{"formula": "YAG (Al5Y3O12)", "sg": "Ia-3d, No. 230", "case": "Al-site Nb (Nb_Al), on the 16a site with 6 O neighbours at a mean 1.92 Å, with the pure elements as reservoirs", "xc": "rev-vdW-DF2 with HSE06 band edges", "remark": "not checked against measurements", "formation energy with Fermi level in mid gap [eV]": 1.31, "most stable charge with Fermi level in mid gap [e]": 2}
{"formula": "zinc-blende ZnS", "sg": "F-43m", "case": "Ti on Zn's site, with the pure elements as reservoirs", "xc": "rev-vdW-DF2 with HSE06 band edges", "remark": "not checked against measurements", "formation energy with Fermi level in mid gap [eV]": 0.02, "most stable charge with Fermi level in mid gap [e]": 1}
{"formula": "Al3GaP4", "sg": "P-43m, No. 215", "case": "Al-site Ru (Ru_Al), an ordered alloy, with the pure elements as reservoirs", "xc": "DFT-HSE06", "remark": "a hybrid suits this metal reservoir poorly; not checked against measurements", "formation energy with Fermi level in mid gap [eV]": 2.40, "most stable charge with Fermi level in mid gap [e]": 0.00, "formation energy with Fermi level at valence band top (charge +1) [eV]": 1.35, "formation energy with Fermi level at valence band top (charge 0) [eV]": 2.40, "formation energy with Fermi level at valence band top (charge -1) [eV]": 4.13, "formation energy with Fermi level at valence band top (charge -2) [eV]": 6.36}
{"formula": "Bi3SbTe6", "sg": "R-3m", "case": "interstitial Ag, an ordered alloy, with the pure elements as reservoirs", "xc": "rev-vdW-DF2 with HSE06 band edges", "remark": "a lower state may be missing; not checked against measurements", "formation energy with Fermi level in mid gap [eV]": 0.42, "most stable charge with Fermi level in mid gap [e]": 1}
{"formula": "Zn3MgSe4", "sg": "P-43m, No. 215", "case": "Ta interstitial (Ta_i), an ordered alloy, with the pure elements as reservoirs", "xc": "r2SCAN with HSE06 band edges", "remark": "a lower state may be missing; not checked against measurements", "formation energy with Fermi level in mid gap [eV]": 3.44, "most stable charge with Fermi level in mid gap [e]": 2}
{"formula": "Al7GaN8", "sg": "Cm, No. 8", "case": "Pd interstitial (Pd_i), an ordered alloy, with the pure elements as reservoirs", "xc": "r2SCAN with HSE06 band edges", "remark": "a lower state may be missing; not converged with the cell's size; not checked against measurements", "formation energy with Fermi level in mid gap [eV]": 7.08, "most stable charge with Fermi level in mid gap [e]": 0.00}
{"formula": "ZnMgO2", "sg": "Pmc21, No. 26", "case": "Zn-site Cu (Cu_Zn), an ordered alloy, with the pure elements as reservoirs", "xc": "r2SCAN with HSE06 band edges", "remark": "not checked against measurements", "formation energy with Fermi level in mid gap [eV]": 2.61, "most stable charge with Fermi level in mid gap [e]": 0.00}
{"formula": "paraguanajuatite (Bi2Se3)", "case": "Li interstitial (Li_i), with the pure elements as reservoirs", "xc": "r2SCAN+rVV10 with HSE06 band edges", "remark": "a lower state may be missing; not checked against measurements", "formation energy with Fermi level in mid gap [eV]": -1.89, "most stable charge with Fermi level in mid gap [e]": 1}
{"formula": "CdMg3Te4", "sg": "P-43m, No. 215", "case": "Mg-site Pb (Pb_Mg), an ordered alloy, with the pure elements as reservoirs", "xc": "DFT-HSE06", "remark": "not checked against measurements", "formation energy with Fermi level in mid gap [eV]": 2.01, "most stable charge with Fermi level in mid gap [e]": 0.00, "formation energy with Fermi level at valence band top (charge +2) [eV]": 0.88, "formation energy with Fermi level at valence band top (charge +1) [eV]": 1.19, "formation energy with Fermi level at valence band top (charge 0) [eV]": 2.01}
{"formula": "AlGa7As8", "sg": "F-43m, No. 216", "case": "Ga-site Fe (Fe_Ga), an ordered alloy, on the 24g site with 4 As neighbours at a mean 2.46 Å, with the pure elements as reservoirs", "xc": "rev-vdW-DF2 with HSE06 band edges", "remark": "not checked against measurements", "formation energy with Fermi level in mid gap [eV]": 1.80, "most stable charge with Fermi level in mid gap [e]": -1}
{"formula": "Zn4SeS3", "sg": "P-43m, No. 215", "case": "Zn-site Pb (Pb_Zn), an ordered alloy, with the pure elements as reservoirs", "xc": "rev-vdW-DF2 with HSE06 band edges", "remark": "not checked against measurements", "formation energy with Fermi level in mid gap [eV]": 1.99, "most stable charge with Fermi level in mid gap [e]": 0.00}
{"formula": "zircon (ZrSiO4)", "case": "Ag interstitial (Ag_i), with the pure elements as reservoirs", "xc": "rev-vdW-DF2 with HSE06 band edges", "remark": "a lower state may be missing; not checked against measurements", "formation energy with Fermi level in mid gap [eV]": 4.84, "most stable charge with Fermi level in mid gap [e]": 1}
{"formula": "rhombohedral AlLaO3", "sg": "R-3c, No. 167", "case": "Al-site Gd (Gd_Al), with the pure elements as reservoirs", "xc": "r2SCAN with HSE06 band edges", "remark": "not converged with the cell's size; the guest's 4f shell is frozen; not checked against measurements", "formation energy with Fermi level in mid gap [eV]": 2.98, "most stable charge with Fermi level in mid gap [e]": 0.00}
{"formula": "AlGaSb2", "sg": "P-4m2, No. 115", "case": "Ga-site Pt (Pt_Ga), an ordered alloy, with the pure elements as reservoirs", "xc": "r2SCAN+rVV10 with HSE06 band edges", "remark": "a lower state may be missing; not checked against measurements", "formation energy with Fermi level in mid gap [eV]": 1.49, "most stable charge with Fermi level in mid gap [e]": 0.00}
{"formula": "zinc-blende CdS", "case": "Cd-site Bi (Bi_Cd), with the pure elements as reservoirs", "xc": "DFT-HSE06", "remark": "not checked against measurements", "formation energy with Fermi level in mid gap [eV]": 1.34, "most stable charge with Fermi level in mid gap [e]": 1, "formation energy with Fermi level at valence band top (charge +1) [eV]": 0.28}
{"formula": "galena (PbS)", "sg": "Fm-3m, No. 225", "case": "S-site Sb (Sb_S), with the pure elements as reservoirs", "xc": "DFT-HSE06", "remark": "not checked against measurements", "formation energy with Fermi level in mid gap [eV]": 1.91, "most stable charge with Fermi level in mid gap [e]": -1, "formation energy with Fermi level at valence band top (charge -1) [eV]": 2.31}
{"formula": "Al7BN8", "sg": "Cm", "case": "Er dopant on a B site, atomically ordered alloy, each species in equilibrium with its pure elemental phase", "xc": "rev-vdW-DF2 with HSE06 band edges", "remark": "not converged with the cell's size; the guest's 4f shell is frozen; not checked against measurements", "formation energy with Fermi level in mid gap [eV]": -1.73, "most stable charge with Fermi level in mid gap [e]": 0.00}
{"formula": "rock-salt PbSe", "sg": "Fm-3m, No. 225", "case": "Se-site C (C_Se), with the pure elements as reservoirs", "xc": "rev-vdW-DF2 with HSE06 band edges", "remark": "not checked against measurements", "formation energy with Fermi level in mid gap [eV]": 5.08, "most stable charge with Fermi level in mid gap [e]": -2}
{"formula": "HfSiO4", "sg": "I41/amd, No. 141", "case": "Si-site Mn (Mn_Si), with the pure elements as reservoirs", "xc": "DFT-HSE06", "remark": "a hybrid suits this metal reservoir poorly; not checked against measurements", "formation energy with Fermi level in mid gap [eV]": 4.24, "most stable charge with Fermi level in mid gap [e]": -1, "formation energy with Fermi level at valence band top (charge +2) [eV]": 2.96, "formation energy with Fermi level at valence band top (charge +1) [eV]": 3.06, "formation energy with Fermi level at valence band top (charge 0) [eV]": 4.81, "formation energy with Fermi level at valence band top (charge -1) [eV]": 7.86}
{"formula": "Si2CN4", "sg": "Aea2, No. 41", "case": "Cu interstitial (Cu_i), with the pure elements as reservoirs", "xc": "DFT-HSE06", "remark": "a lower state may be missing; not checked against measurements", "formation energy with Fermi level in mid gap [eV]": 2.01, "most stable charge with Fermi level in mid gap [e]": 1, "formation energy with Fermi level at valence band top (charge +2) [eV]": -1.28, "formation energy with Fermi level at valence band top (charge +1) [eV]": -0.88, "formation energy with Fermi level at valence band top (charge -1) [eV]": 6.77, "formation energy with Fermi level at valence band top (charge -2) [eV]": 11.28}
{"formula": "luzonite AlGa3As4", "sg": "P-43m, No. 215", "case": "Si interstitial (Si_i), an ordered alloy, with the pure elements as reservoirs", "xc": "rev-vdW-DF2 with HSE06 band edges", "remark": "a lower state may be missing; not checked against measurements", "formation energy with Fermi level in mid gap [eV]": 3.65, "most stable charge with Fermi level in mid gap [e]": 2}
{"formula": "Al7InN8", "sg": "Cm, No. 8", "case": "In-site Ba (Ba_In), an ordered alloy, with the pure elements as reservoirs", "xc": "r2SCAN with HSE06 band edges", "remark": "not converged with the cell's size; not checked against measurements", "formation energy with Fermi level in mid gap [eV]": 3.99, "most stable charge with Fermi level in mid gap [e]": -1}
{"formula": "WO3", "sg": "P21/c, No. 14", "case": "Mn interstitial (Mn_i), with the pure elements as reservoirs", "xc": "DFT-HSE06", "remark": "a lower state may be missing; a hybrid suits this metal reservoir poorly; not checked against measurements", "formation energy with Fermi level in mid gap [eV]": -4.75, "most stable charge with Fermi level in mid gap [e]": 2, "formation energy with Fermi level at valence band top (charge +4) [eV]": -10.65, "formation energy with Fermi level at valence band top (charge +3) [eV]": -9.41, "formation energy with Fermi level at valence band top (charge +2) [eV]": -7.92, "formation energy with Fermi level at valence band top (charge +1) [eV]": -4.78}
{"formula": "wurtzite InN", "case": "In-site Ir (Ir_In), with the pure elements as reservoirs", "xc": "rev-vdW-DF2 with HSE06 band edges", "remark": "an unsure finite-size correction; not checked against measurements", "formation energy with Fermi level in mid gap [eV]": 1.45, "most stable charge with Fermi level in mid gap [e]": 2}
{"formula": "Al3YN4", "sg": "Cm, No. 8", "case": "Y-site Re (Re_Y), an ordered alloy, with the pure elements as reservoirs", "xc": "rev-vdW-DF2 with HSE06 band edges", "remark": "not checked against measurements", "formation energy with Fermi level in mid gap [eV]": 3.62, "most stable charge with Fermi level in mid gap [e]": 1}
{"formula": "zinc-blende GaP", "sg": "F-43m, No. 216", "case": "Ga-site Pb (Pb_Ga), with the pure elements as reservoirs", "xc": "DFT-HSE06", "remark": "not checked against measurements", "formation energy with Fermi level in mid gap [eV]": 2.36, "most stable charge with Fermi level in mid gap [e]": 1, "formation energy with Fermi level at valence band top (charge +1) [eV]": 1.23, "formation energy with Fermi level at valence band top (charge 0) [eV]": 2.90, "formation energy with Fermi level at valence band top (charge -1) [eV]": 4.86}
{"formula": "PbZrO3", "sg": "Pbam", "case": "N on O's site, on the 4f site with 2 Zr neighbours at a mean 2.05 Å, with the pure elements as reservoirs", "xc": "DFT-HSE06", "remark": "not checked against measurements", "formation energy with Fermi level in mid gap [eV]": 4.37, "most stable charge with Fermi level in mid gap [e]": -1, "formation energy with Fermi level at valence band top (charge -1) [eV]": 6.33}
{"formula": "Al2MgO4 spinel", "sg": "Fd-3m, No. 227", "case": "Ru interstitial (Ru_i), with the pure elements as reservoirs", "xc": "rev-vdW-DF2 with HSE06 band edges", "remark": "a lower state may be missing; not checked against measurements", "formation energy with Fermi level in mid gap [eV]": 7.51, "most stable charge with Fermi level in mid gap [e]": 2}
{"formula": "cubic CeO2", "case": "Ce-site Re (Re_Ce), with the pure elements as reservoirs", "xc": "rev-vdW-DF2 with HSE06 band edges", "remark": "not checked against measurements", "formation energy with Fermi level in mid gap [eV]": 6.10, "most stable charge with Fermi level in mid gap [e]": 3}
{"formula": "ferroelectric LiTaO3", "sg": "R3c", "case": "W on Li's site, with the pure elements as reservoirs", "xc": "DFT-HSE06", "remark": "an unsure finite-size correction; a hybrid suits this metal reservoir poorly; not checked against measurements", "formation energy with Fermi level in mid gap [eV]": -0.06}
{"formula": "tetragonal perovskite TiBaO3", "case": "Ba-site Li (Li_Ba), with the pure elements as reservoirs", "xc": "r2SCAN with HSE06 band edges", "remark": "the perfect host is probably unstable at 0 K; not checked against measurements", "formation energy with Fermi level in mid gap [eV]": 3.97, "most stable charge with Fermi level in mid gap [e]": -1}
{"formula": "AlGa3P4", "sg": "P-43m, No. 215", "case": "Al-site Cu (Cu_Al), an ordered alloy, with the pure elements as reservoirs", "xc": "r2SCAN with HSE06 band edges", "remark": "not checked against measurements", "formation energy with Fermi level in mid gap [eV]": 2.18, "most stable charge with Fermi level in mid gap [e]": -2}